{"compound": "tetragonal As1 N1 U1", "space_group": "P4/nmm, No. 129", "method": "r²SCAN", "ρ_calc [g/cm^3]": 9.79, "atomization energy per atom [eV per atom]": 5.68, "electronic density of states at the Fermi level N(E_F) [per eV per atom]": 0.84}
{"compound": "trigonal Al1 O4 P1", "space_group": "P3₁21, No. 152", "method": "r²SCAN", "ρ_calc [g/cm^3]": 2.14, "energy above the convex hull of competing phases [meV/atom]": 11, "atomization energy per atom [eV per atom]": 5.91, "expt.": "Al1 O4 P1 (phase not stated): density = 2.57 g/cm³ (single crystal)"}
{"compound": "CuTiS2", "space_group": "R3m", "method": "r²SCAN+rVV10", "ρ_calc [g/cm^3]": 4.51, "energy above the convex hull of competing phases [meV/atom]": 74, "atomization energy per atom [eV per atom]": 4.93, "electronic density of states at the Fermi level N(E_F) [per eV per atom]": 0.51}
{"compound": "trigonal Eu2 La1 P2", "space_group": "P3̄m1, No. 164", "method": "r²SCAN", "ρ_calc [g/cm^3]": 5.28, "energy above the convex hull of competing phases [meV/atom]": 40, "atomization energy per atom [eV per atom]": 4.38, "electronic density of states at the Fermi level N(E_F) [per eV per atom]": 0.69}